α-AlF₃(011̄2) at its fivefold-coordinated site, reaction Al* + CH3CN(g) → Al(CH3CN)* at a top Al atom (originally bonded to 5 F), 1.92 nm² supercell
functional: HSE06-D3(BJ)//r²SCAN+rVV10
remark: not checked against measurements
reaction energy of the ligand's uptake: -1.87 eV

amorphous In-Zn oxide (In:Zn = 1:3), In atom (bonded to 5 O; to 6 O without the defect; 2.43 Å from the defect) at an O vacancy holding one H (charge +1; as H on metal; the missing O was bonded to 2 In and 2 Zn; nearest metals Zn at 1.8 Å, In at 2.2 Å, In at 2.4 Å, Zn at 2.6 Å and Zn at 3.0 Å)
functional: HSE06 on r²SCAN geometries
remark: such values missed their lab check, which had only other elements; a learned potential made the glass
¹¹⁵In quadrupolar coupling constant C_Q: -125 MHz

clean monoclinic HfO₂(1̄11) slab, surface O atom (bonded to 3 Hf, and to Mo of the adsorbate; 0.3 Å below the adsorbate-free surface's top heavy atom) beside intact adsorbed MoF6, areal coverage of 0.76 per square nanometer
functional: r²SCAN ΔSCF on r²SCAN+rVV10 geometries
remark: its lab check passed, but had no case like this; at best metastable, as a reacted form is lower
ΔBE_initial(O 1s) vs. substrate peak: 1.84 eV

Ge(100)-(2×1) slab fully Cl-capped at the dimers, one Cl per dimer atom, etch step (*Ge)2GeCl2 + Cl2(g) → (*Ge)GeCl3 + *GeCl (Cl2 breaking the Ge-Ge back bond; once the site has reacted with 1 Cl2), 1.28 nm² supercell
functional: r²SCAN+rVV10
remark: includes the strain of a crowded layer
zero-point correction to the activation barrier from the adsorbed state: -0.01 eV
ΔZPE of the transition state relative to the separated reactants: 0.01 eV
zero-point vibrational energy correction to the adsorption energy before reaction: 0.01 eV
zero-point contribution to the reaction energy, referenced to the separated reactants and taken to the product: 0.03 eV

reaction of H₃O⁺(aq) with the low-k SiOCH model cluster Si(OH)F₂-CH₃ that hydrolyzes the Si–C bond, 3 additional explicit water molecules, 1 M etchant, associative mechanism
functional: r²SCAN-D4/SMD//B3LYP-D4
remark: this method missed its lab check; in ωB97M-V/SMD it lies below a neighboring minimum, so is no barrier from that side; probably too high, as the hydronium must stay beside the bond
ΔG‡(TS1) vs. separated reactants (Si–O formation + H transfer, 25 °C): 61.4 kJ mol⁻¹

Si(111) with a full layer of H, one on each top Si atom, etch step (*Si)SiH2(OH) + HF(g) + H2O(g) → *SiH + H2O(g) + SiH2F(OH)(g) (HF breaking the last Si-Si back bond, with H2O as the proton's relay), 1.15 nm² supercell
functional: transition-state theory on rev-vdW-DF2//r²SCAN+rVV10
remark: r2SCAN+rVV10 missed its lab check on barriers
log10 of the rate constant (s⁻¹) from the adsorbed state at 25 °C: -9.8
log10 of the rate constant (s⁻¹) from the adsorbed state at 250 °C: -1.0
log10 of the rate constant (s⁻¹) from the adsorbed state at 600 °C: 3.6

hydroxylated α-Al₂O₃(0001) with 15.3 bridging OH/nm², reaction O-H* + O-SiH3* → (O)2SiH2* + H2 (later ligand exchange; following O-H* + SiH3(NiPr2) → O-SiH3* + HNiPr2; the grafted Si is bonded to one O of the surface), 1.37 nm² supercell
functional: transition-state theory on RPBE//r²SCAN+rVV10
remark: r2SCAN+rVV10 missed its lab check on barriers
log10(k/s⁻¹) at 100 °C: -5.2
log10(k/s⁻¹) at 200 °C: -1.5
log10(k/s⁻¹) at 300 °C: 0.9
log10(k/s⁻¹) at 400 °C: 2.6

(111)-oriented TiN with O on every N site of the next growth layer and H attached to one of every three such O atoms, F atom (in C4HF5, which has no bond to the surface; bonded to C; F-C 1.34 Å) of reacted hexafluorobutadiene (split into C4HF5 (with H from the slab, with no bond to the surface) and HF (with H from the slab, with no bond to the surface)), areal coverage of 1.08 per square nanometer
functional: r²SCAN ΔSCF on r²SCAN+rVV10 geometries
remark: not checked against measurements; an idealized termination; other products may be lower
initial-state part of the F 1s shift (relative to F bonded to C in gaseous C4F6, 1.35 Å from its heavy neighbour, after adding the adsorbate-free surface's work function): -2.08 eV

clean (0001) facet of Ru, reaction C4H11OSi* + H2O → SiMe3(OMe) + OH* at a full inhibitor layer of methoxytrimethylsilane (bound by SiMe3(OMe) → SiC4H11O* + ½ H2; 2.5 per nm²), surface cell area 1.57 nm²
functional: rev-vdW-DF2//r²SCAN+rVV10
remark: r2SCAN+rVV10 missed its lab check on layers' densities and losses; some of the layer's molecules broke further as it was packed
transition-state energy relative to the separated reactants: 0.48 eV
ΔE, separated reactants → adsorbed products: -0.25 eV
energy of the separated products relative to the separated reactants: 0.41 eV
reaction energy from the separated reactants to the separated products, with the surface annealed: 0.25 eV
by-product desorption energy: 0.66 eV

Ge(001)–SiO₂ interface, Ge atom (bonded to 1 H at 1.53 Å and 3 Ge at 2.44 to 2.50 Å; 0.7 Å into the Ge from the interface) in a stack
functional: r²SCAN ΔSCF on HSE06 geometries
remark: atoms' shifts narrowly missed their lab check; one small model of the interface
Ge 2p BE shift (reference: mean Ge⁰ peak position inside the Ge layer): 0.00 eV

gas-phase reaction SiH(NMe2)3 + HF → SiF(NMe2)3 + H2
functional: CCSD(T)//PBE0-D3(BJ)
remark: not checked against measurements; the barrier from the reactants' complex may be much higher
enthalpy of activation at 298 K (one step, relative to separated reactants): 114.5 kJ mol⁻¹

bare Rh(111), surface Rh atom (bonded to 9 Rh, and to Cl of the adsorbate; level with the adsorbate-free surface's top heavy atom; one of 6 alike) beside reacted Si2Cl6 (split into 2 × Cl2Si (on Rh) and 2 × Cl (on Rh)), coverage 1.01 per nm²
functional: PBEsol ΔSCF on r²SCAN+rVV10 geometries
remark: its lab check passed, but had no case like this; other products may be lower
Rh 3d5/2 binding energy (referenced to the Fermi level, calibrated to one measured line): 306.87 eV
ΔEB(Rh 3d5/2) relative to the substrate line: -0.35 eV

amorphous In-Ga-Zn oxide (In:Ga:Zn = 3:1:2), Ga atom (neighbours O at 1.83, 1.83 and 1.86 Å; nearest metal In at 2.78 Å; 1.79 Å from the defect) with the most spin in its sphere at an O vacancy (charge +1; the missing O was bonded to 1 In, 1 Ga and 2 Zn; nearest metals Ga at 1.8 Å, In at 2.0 Å, Zn at 2.6 Å, Zn at 2.8 Å and Zn at 2.9 Å)
functional: LAK on r²SCAN geometries
remark: not checked against measurements; a learned potential made the glass; the structure isn't a minimum in HSE06; the isotropic part lacks core polarization; this form is never the stable one in HSE06
⁶⁹Ga isotropic hyperfine coupling constant: 1370 MHz
smallest-magnitude principal value of the ⁶⁹Ga hyperfine tensor: 1299 MHz
gallium-69 principal hyperfine parameter A of intermediate magnitude: 1300 MHz
⁶⁹Ga hyperfine tensor eigenvalue of greatest magnitude: 1510 MHz

NH2N adsorbed on Mo/N-terminated β-Mo2N(001)
functional: optB88-vdW//rev-vdW-DF2
remark: the same calculation in rev-vdW-DF2 missed its lab check
formation energy w.r.t. NH₃(g) + H₂(g): 0.23 eV

(011̄2) InF₃, reaction In* + 3 F* + 2 HBr(g) → In vacancy + InFBr2(g) + 2 HF(g) at a top In atom (originally bonded to 6 F), 1.17 nm² supercell
functional: rev-vdW-DF2//r²SCAN+rVV10
remark: r2SCAN+rVV10 missed its lab check on which materials etch
energy of the overall reaction per atom removed: 2.65 eV

lone Cu adatom on an Co-doped Cu(111) surface (1/4 of top-layer sites substituted)
functional: DFT-PBEsol
remark: the same calculation in r2SCAN+rVV10 missed its lab check on metal adatoms; the program warned about an electronic state; the added element's arrangement is assumed
adatom adsorption energy E_ads (gas-phase atom as zero, negative if bound): -3.237 eV

wurtzite GaN [P63mc], La on Ga's site, neutral, 1e20 defects/cm³
functional: r²SCAN + T-matrix and Boltzmann transport
remark: this method missed its lab check
⟨τph-def⁻¹⟩ at 1 THz (mass difference only): 0.048 ns⁻¹
⟨τph-def⁻¹⟩ at 1.5 THz (mass difference only): 0.28 ns⁻¹
⟨τph-def⁻¹⟩ at 2 THz (mass difference only): 1.1 ns⁻¹
⟨τph-def⁻¹⟩ at 3 THz (mass difference only): 13 ns⁻¹
⟨τph-def⁻¹⟩ at 4 THz (mass difference only): 73 ns⁻¹
⟨τph-def⁻¹⟩ at 6 THz (mass difference only): 26 ns⁻¹

SiMeCl3 adsorbed on bare Ir(111), molecular adsorption, coverage 0.98 nm⁻²
functional: r²SCAN+rVV10
remark: at best metastable, as a reacted form is lower in r2SCAN+rVV10
shortest interfacial Cl-Ir bond, adsorbate Cl to substrate Ir: 3.01 Å
largest change in Si-Cl bond length on adsorption: 0.016 Å
largest change in Si-C bond length on adsorption: -0.007 Å
largest change in C-H bond length on adsorption: 0.006 Å

amorphous Si₃₆N₂₂C₂₈H₅₄ (SiCN:H, [H] = 39 at.%), reaction Si-C + H2O → Si-OH + H-C of one molecule with one Si-C bond, for a single site chosen for its low-energy transition state, bond length 1.91 Å, the Si under attack bound to 1 N and 3 C and the departing C to 4 Si, Si–C–Si angles to the bond 99°, 102° and 108°
functional: PBE0-D3(BJ) on r²SCAN+rVV10 geometries
remark: not checked against measurements; the glass is a bond-switching model
energy of the pre-reaction complex relative to the gas-phase molecule and the bare glass: -0.19 eV

amorphous SiO2 with 4.1 OH per nm², band of the rock of CH2 bonded to C and N (mixed with the rock of CH3 bonded to C; 2 modes per cell) at the reacting site after the step O-H* + O-Hf(NEtMe)3* → (O)2Hf(NEtMe)2* + HNEtMe (earlier: Hf(NEtMe)4 binds at O-H and loses NEtMe as HNEtMe), 1.5 nm² cell
functional: r²SCAN+rVV10
remark: such values missed their lab check in r2SCAN+rVV10; one small patch, and a learned potential made the glass; the product may have lower forms
intensity-weighted mean harmonic frequency: 801 cm-1
harmonic frequency with H replaced by D: 592 cm-1

the aqueous cleavage of the Si-O bond of SiF3-OB(OH)2 (a cluster model of borosilicate glass) by HF with H3O⁺, 3 further explicit waters, etchant at 1 mol/L, its parts already together, associative path
functional: PBE0-D3(BJ)/SMD//B3LYP-D4
remark: this method missed its lab check
Gibbs free energy of activation ΔG‡ at 25 °C for the greatest climb from the reactants or any previously reached minimum: 50.7 kJ mol⁻¹
log10 of the Eyring rate constant per bond (s⁻¹) at 25 °C and 1 M preassociated etchant: 3.9

YMgCu₄ [F4̄3m]
functional: RPBE
remark: not checked against measurements
SF, summed over both spins: 22.9 Å⁻²
average Fermi velocity: 5.68 ×10⁵ m/s
density of states at the Fermi level: 0.428 states/(eV atom)

reactant complex of the gas-phase abstraction Ru(CH2CHCHCH2)(PhEt) + OH → Ru(cyclo[C(CH2CH2)CHCHCHCHCH])(CH2CHCHCH2) + H2O, doublet; PhEt: ethylbenzene
functional: ωB97X-D3(BJ)
r(C–H) of the scissile bond: 1.10 Å
C-H Mayer bond order (bond broken by the reaction): 0.96
distance between the O and H atoms that become bonded in the reaction: 2.92 Å
Mayer bond order of the O–H bond formed in the reaction: 0.00

gaseous SiH3OCH(CH2N(CH3)2)(CH3), 10 Pa in a N₂ background of 100 Pa
functional: unimolecular rate theory on ωB97M-V//PBE0-D3(BJ)
remark: this method missed its lab check on main-group rates; faster routes may be missing
common logarithm of the upper bound to the total one-step unimolecular thermal decomposition rate in s⁻¹ at 100 °C: -22.9
common logarithm of the upper bound to the total one-step unimolecular thermal decomposition rate in s⁻¹ at 200 °C: -14.8
common logarithm of the upper bound to the total one-step unimolecular thermal decomposition rate in s⁻¹ at 300 °C: -8.6
common logarithm of the upper bound to the total one-step unimolecular thermal decomposition rate in s⁻¹ at 400 °C: -4.1
temperature at which the upper bound on the total single-step unimolecular decomposition rate constant reaches 0.01 s⁻¹: 460 °C

cleavage of the SiF₂(NCO)–F bond in gas-phase SiF₃(NCO)
functional: r²SCAN-D4//ωB97X-D3(BJ)
remark: not checked against measurements
energy required to break the bond at T = 0 K: 6.82 eV

bond cleavage in B2* to give 2 B* at the PtSi(011) surface terminated by Si atoms (Miller indices for b < a < c)
functional: RPBE//rev-vdW-DF2
remark: not checked against measurements
reaction energy for separately adsorbed reactants and products: 0.49 eV

amorphous InGaZnO4 of low density (5.24 g/cm³), O atom (bonded to 2 Ga and 1 Zn at 1.84 to 2.01 Å), defect-free, quenched sample 8
functional: HSE06 on r²SCAN geometries
remark: such values missed their lab check; a learned potential made the glass
C_Q (e²qQ/h) of ¹⁷O: -5.20 MHz

amorphous oxide with a metal composition of In:Ga:Zn = 1:1:2, Zn atom (bonded to 4 O at 1.89 to 2.03 Å), sample 2, generated by quenching, no defect introduced
functional: LAK on r²SCAN geometries
remark: such values missed their lab check; a learned potential made the glass
⁶⁷Zn NQCC (C_Q): -22.7 MHz

wurtzite Al₀.₆₇Sc₀.₃₃N doped with Hf (6.25% of cation sites), charge-compensated by cation vacancies (2.08% of cation sites), stress-free, Al₂₈Sc₁₆Hf₃N₄₈ SQS supercell, one configuration
functional: r²SCAN+rVV10
effective number of nearest neighbors of Al: 4.0
average bond length of Al: 1.909 Å
effective number of nearest neighbors of Sc: 4.0
average bond length of Sc: 2.082 Å
effective number of nearest neighbors of Hf: 4.2
average bond length of Hf: 2.067 Å

reaction Ir(C2H4)2(Cp)* → Ir(C2H4)2* + (Cp)* on Al/Ir-terminated IrAl(110)
functional: optB88-vdW//rev-vdW-DF2
remark: this method puts whole depositions too far uphill
reaction energy for separately adsorbed reactants and products: -1.89 eV

isolated Ni⁰–Rb⁰ atom pair, state: lowest found, energy reference: free atoms
functional: scalar-relativistic ωB97M-V
remark: not checked against measurements
V(r = 0.25 Å): 10541.8 eV
V(r = 0.3 Å): 6933.8 eV
V(r = 0.35 Å): 4588.1 eV
V(r = 0.4 Å): 3174.5 eV
V(r = 0.45 Å): 2282.1 eV
V(r = 0.5 Å): 1665.8 eV

bare Mo(110), surface Mo atom (bonded to 10 Mo, and to O of the adsorbate; 0.1 Å above the adsorbate-free surface's top heavy atom; one of 2 alike) beside intact adsorbed tricarbonyl(1,3-cyclohexadiene)ruthenium, coverage 0.89 per nm²
functional: RPBE ΔSCF on r²SCAN+rVV10 geometries
remark: its lab check passed, but had no case like this
Mo 3d5/2 binding energy (referenced to the Fermi level, calibrated to one measured line): 227.83 eV
ΔEB(Mo 3d5/2) relative to the substrate line: -0.07 eV